Simulation summary

r2SCAN+rVV10 gives the reaction O-SiHCl2* + OH → O-SiHCl(OH)* + Cl (ligand's substitution by a radical; following O-H* + SiHCl3 → O-SiHCl2* + HCl; the grafted Si is bonded to one O of the surface) on α-cristobalite SiO2(101) with 4.9 single silanols per nm² (1.63 nm² cell) a formed Si-O bond length in the final state (FS) of 1.63 angstrom.

r2SCAN+rVV10 gives the etch step (*N)2Si(OH)2 + H2O(g) → (*N)Si(OH)3 + *NH (H2O breaking the Si-N back bond, with a neighbouring group of the surface as the proton's relay; once the site has reacted with 1 H2O) on amorphous Si3N4 with 4.3 NH2 and 4.3 NH per nm² (at the Si that starts bonded to O at 1.63, O at 1.66, N at 1.75 and N at 1.79 Å, whose 1.75 Å bond breaks, 1.16 nm² cell) (remark: its edge-sharing tetrahedra may be unusually reactive; one patch of a glass that a learned potential made; one site of one small amorphous model; the product has a lower form; the surface is metastable, as it has a lower form) an equilibrium length of the product's new Si-O bond of 1.67 angstrom, a r(N–H) of the shorter new bond in the product of 1.01 angstrom and a new N–H bond length in the final state, longer of the two of 1.03 angstrom.

r2SCAN+rVV10 predicts that the reaction O-H* + SiBr4 → O-SiBr3* + HBr (first ligand exchange) on hydroxylated monoclinic HfO2(-111), with 2.3 terminal OH and 2.3 bridging OH per nm² (1.31 nm² cell) (remark: other bonds change too) has an equilibrium length of the product's newly created Si-O bond of 1.59 angstrom.